formula; symmetry; system; method; remark; principal ²⁷Al hyperfine value (smallest in size) [MHz]; principal ²⁷Al hyperfine value (middle in size) [MHz]; principal ²⁷Al hyperfine value (largest in size) [MHz]
AlN; -; lithium-on-aluminum substitution adjacent to a titanium-on-aluminum substitution, charge -2, spin 1/2, about Cs symmetry, nucleus: Al with 4 N at 1.86 to 1.92 Å, 3.26 Å from the atom with the most spin, mean of 2 alike; HSE; the isotropic part lacks core polarization; 9.19; 10.1; 12.3
theta-Al2O3; C2/m; N on O's site next to a vacancy of Al, charge 0, spin 1, on the Al site with 4 O at a mean 1.77 Å and the O site with 3 Al at a mean 1.83 Å, about Cs symmetry, nucleus: Al with 6 O at 1.84 to 2.02 Å, 2.64 Å from the atom with the most spin, mean of 2 alike; HSE; the isotropic part lacks core polarization; 19.8; 20.0; 26.7